Calculated properties

Crystal; Case; Method; Remark; Result
perovskite SrTiO3 with 1 Ba for Sr in 4 formula units; (001) film at +3% biaxial strain, space group Pmm2; r2SCAN+rVV10; "not checked against measurements; for one orientation of the dopants; its symmetry isn't settled"; "strain energy relative to the stress-free cell 66.7 meV per formula unit; mean in-plane stress (positive if tensile) 5.4 GPa"
(Al + F)-doped rutile TiO2 (8-f.u. cell, 1 Ti replaced with Al, 1 O replaced with F); most stable configuration found, (110)-oriented film coherently strained on RuO2, Cm symmetry; PBEsol; not checked against measurements; "strain energy relative to the stress-free cell 84.5 meV per formula unit; mean in-plane stress (positive if tensile) 4.5 GPa; strain imposed on the film's plane through the basal lattice constant (positive if tensile) -2.54 %; strain imposed on the film's plane through lattice constant c (positive if tensile) 5.42 %"
perovskite SrTiO3; (001) film clamped to the lattice of BaSnO3, space group Ima2; r2SCAN+rVV10; not checked against measurements; "strain energy relative to the stress-free cell 224.4 meV per formula unit; mean in-plane stress (positive if tensile) 8.5 GPa; imposed biaxial strain (positive if tensile) 5.74 %"
perovskite-type SrZrO3; orthorhombic Pnma film, (001) epitaxy, isotropic in-plane strain +3%; PBEsol; not checked against measurements; "strain energy relative to the stress-free cell 113.5 meV per formula unit; mean in-plane stress (positive if tensile) 8.7 GPa"
perovskite-type SrSnO3; orthorhombic Pnma film, (001) epitaxy, isotropic in-plane strain +1%; PBEsol; not checked against measurements; "strain energy relative to the stress-free cell 10.3 meV per formula unit; mean in-plane stress (positive if tensile) 2.6 GPa"
rock-salt MgO with 1 Be for Mg in 16 formula units; (111) film clamped to the lattice of NbN, space group Cm; r2SCAN+rVV10; not checked against measurements; "strain energy relative to the stress-free cell 118.9 meV per formula unit; mean in-plane stress (positive if tensile) 17.1 GPa; imposed biaxial strain (positive if tensile) 5.51 %"
Ruddlesden-Popper Sr4Ti3O10; (001) film at +0.5% biaxial strain, space group I4/mmm; r2SCAN+rVV10; not checked against measurements; "strain energy relative to the stress-free cell 11.3 meV per formula unit; mean in-plane stress (positive if tensile) 1.7 GPa"
anatase TiO2 with 2 Al for Ti and 1 O vacancy in 8 formula units; lowest arrangement found, (101) film at 0% biaxial strain, space group P-1; PBEsol; "not checked against measurements; the anatase cell is partly reconstructed; for one orientation of the dopants"; "strain energy relative to the stress-free cell 0.0 meV per formula unit; mean in-plane stress (positive if tensile) 0.0 GPa"
Ruddlesden-Popper Sr3Ti2O7; (001) film at -1% biaxial strain, space group I4/mmm; r2SCAN+rVV10; not checked against measurements; "strain energy relative to the stress-free cell 31.5 meV per formula unit; mean in-plane stress (positive if tensile) -3.4 GPa"
rutile TiO2 with 2 Y for Ti and 1 O vacancy in 8 formula units; lowest arrangement found, (001) film at 0% biaxial strain, space group Imm2; LDA; not checked against measurements; "strain energy relative to the stress-free cell 0.0 meV per formula unit; mean in-plane stress (positive if tensile) 0.0 GPa"
perovskite SrTiO3 with 1 Zr for Ti in 4 formula units; (110) film at -2% biaxial strain, space group P1; PBEsol; "not checked against measurements; for one orientation of the dopants"; "strain energy relative to the stress-free cell 57.0 meV per formula unit; mean in-plane stress (positive if tensile) -6.6 GPa"
rutile TiO2 with 1 Si for Ti in 8 formula units; (110) film clamped to the lattice of RuO2, space group P1; PBEsol; "not checked against measurements; for one orientation of the dopants"; "strain energy relative to the stress-free cell 115.4 meV per formula unit; mean in-plane stress (positive if tensile) 9.4 GPa; strain imposed on the film's plane through the basal lattice constant (positive if tensile) -1.86 %; strain imposed on the film's plane through lattice constant c (positive if tensile) 6.19 %"
rutile TiO2; (001) film strained 25% of the way to the lattice of RuO2, space group P42/mnm; PBEsol; not checked against measurements; "strain energy relative to the stress-free cell 3.2 meV per formula unit; mean in-plane stress (positive if tensile) -2.5 GPa; imposed biaxial strain (positive if tensile) -0.69 %"
Ba-substituted perovskite SrTiO3 (1 Ba on Sr sites per 4 formula units); (111) film clamped to the lattice of SrRuO3, space group Pm; LDA; "not checked against measurements; for one orientation of the dopants; its symmetry isn't settled"; "strain energy relative to the stress-free cell 1.9 meV per formula unit; mean in-plane stress (positive if tensile) -1.4 GPa; imposed biaxial strain (positive if tensile) -0.39 %"
perovskite-type BaTiO3; (001) epi layer, fully strained to SrVO3, sp. gr. P4mm; r2SCAN+rVV10; not checked against measurements; "strain energy relative to the stress-free cell 180.2 meV per formula unit; mean in-plane stress (positive if tensile) -10.6 GPa; imposed biaxial strain (positive if tensile) -4.68 %"
rutile TiO2 supercell (8 formula units) with 1 Al and 1 Ta substituting for Ti atoms; epitaxial (001) film at a biaxial strain of 0%, most stable of the arrangements tested, Cm phase; r2SCAN+rVV10; not checked against measurements; "strain energy relative to the stress-free cell 0.0 meV per formula unit; mean in-plane stress (positive if tensile) 0.0 GPa"
rutile phase of TiO2; (111) film strained 25% of the way to the lattice of RhO2, space group Cmmm; LDA; not checked against measurements; "strain energy relative to the stress-free cell 1.9 meV per formula unit; mean in-plane stress (positive if tensile) -1.3 GPa; strain imposed on the film's plane through the basal lattice constant (positive if tensile) -0.68 %; strain imposed on the film's plane through lattice constant c (positive if tensile) 1.21 %"
rutile phase of TiO2; (101) layer biaxially strained by 0%, P42/mnm space group; r2SCAN+rVV10; not checked against measurements; "strain energy relative to the stress-free cell 0.0 meV per formula unit; mean in-plane stress (positive if tensile) 0.0 GPa"
Hf-substituted perovskite SrTiO3 (1 Hf on Ti sites per 4 formula units); fully strained epitaxial (001) film on SrRuO3, P1 phase; LDA; "not checked against measurements; functionals give different space groups; for one orientation of the dopants"; "strain energy relative to the stress-free cell 1.4 meV per formula unit; mean in-plane stress (positive if tensile) -1.1 GPa; imposed biaxial strain (positive if tensile) -0.99 %"
perovskite-type SrTiO3; Cm-symmetry film with 0% equibiaxial strain in the (110) plane; LDA; "not checked against measurements; its symmetry isn't settled"; "strain energy relative to the stress-free cell 0.4 meV per formula unit; mean in-plane stress (positive if tensile) 0.2 GPa"
perovskite-type BaTiO3; (001) layer biaxially strained by 0%, R3m space group; r2SCAN+rVV10; not checked against measurements; "strain energy relative to the stress-free cell 0.1 meV per formula unit; mean in-plane stress (positive if tensile) 0.0 GPa"
Sr2TiO4 (Ruddlesden-Popper); (001) layer biaxially strained by -0.5%, I4/mmm space group; PBEsol; not checked against measurements; "strain energy relative to the stress-free cell 4.1 meV per formula unit; mean in-plane stress (positive if tensile) -1.4 GPa"
Sr5Ti4O13 (Ruddlesden-Popper); (001) film at +3% biaxial strain, space group Cmc21; LDA; not checked against measurements; "strain energy relative to the stress-free cell 359.2 meV per formula unit; mean in-plane stress (positive if tensile) 6.3 GPa"
rutile-structured TiO2 with 1 aluminum substituted for titanium and 1 interstitially incorporated hydrogen per 8 formula units; (110) epilayer commensurately strained on RuO2, most stable atomic arrangement identified, sp. gr. P1; PBEsol; not checked against measurements; "strain energy relative to the stress-free cell 85.5 meV per formula unit; mean in-plane stress (positive if tensile) 4.0 GPa; strain imposed on the film's plane through the basal lattice constant (positive if tensile) -2.63 %; strain imposed on the film's plane through lattice constant c (positive if tensile) 5.41 %"
perovskite-type SrTiO3; (111) epi layer, fully strained to LaNiO3, sp. gr. C2/m; PBEsol; not checked against measurements; "strain energy relative to the stress-free cell 78.5 meV per formula unit; mean in-plane stress (positive if tensile) -9.2 GPa; imposed biaxial strain (positive if tensile) -2.50 %"
rutile TiO2 with 2 Ti replaced by Ga and 1 oxygen vacancy in a supercell of 8 formula units; most energetically favorable configuration examined, (001) film with +2% biaxial misfit strain, symmetry P1; PBEsol; not checked against measurements; "strain energy relative to the stress-free cell 20.8 meV per formula unit; mean in-plane stress (positive if tensile) 5.0 GPa"
Ruddlesden-Popper Sr2ZrO4; (001) film at +2% biaxial strain, space group P42/ncm; r2SCAN+rVV10; not checked against measurements; "strain energy relative to the stress-free cell 57.2 meV per formula unit; mean in-plane stress (positive if tensile) 4.2 GPa"
perovskite SrTiO3; (111) film clamped to the lattice of SrIrO3, space group Cc; r2SCAN+rVV10; not checked against measurements; "strain energy relative to the stress-free cell 10.5 meV per formula unit; mean in-plane stress (positive if tensile) 3.1 GPa; imposed biaxial strain (positive if tensile) 0.94 %"
rutile phase of TiO2; (111) film at 25% of the full misfit strain on SnO2, space group C2; r2SCAN+rVV10; "not checked against measurements; its symmetry isn't settled"; "strain energy relative to the stress-free cell 11.4 meV per formula unit; mean in-plane stress (positive if tensile) 4.5 GPa; strain imposed on the film's plane through the basal lattice constant (positive if tensile) 0.89 %; strain imposed on the film's plane through lattice constant c (positive if tensile) 2.12 %"
rocksalt MgO with 4 Mg replaced by Be in a supercell of 16 formula units; coherent (111) epilayer on TiN, single SQS cell with P1 symmetry; LDA; "not checked against measurements; for one orientation of the dopants"; "strain energy relative to the stress-free cell 5.3 meV per formula unit; mean in-plane stress (positive if tensile) 3.9 GPa; imposed biaxial strain (positive if tensile) 1.23 %"
rocksalt MgO with 2 Mg replaced by Be in a supercell of 16 formula units; single SQS, (001) film under -1% biaxial strain, space group P1; r2SCAN+rVV10; not checked against measurements; "strain energy relative to the stress-free cell 3.4 meV per formula unit; mean in-plane stress (positive if tensile) -3.0 GPa"
perovskite LaScO3; (001) film at -3% biaxial strain, space group P21/m; LDA; not checked against measurements; "strain energy relative to the stress-free cell 113.9 meV per formula unit; mean in-plane stress (positive if tensile) -10.0 GPa"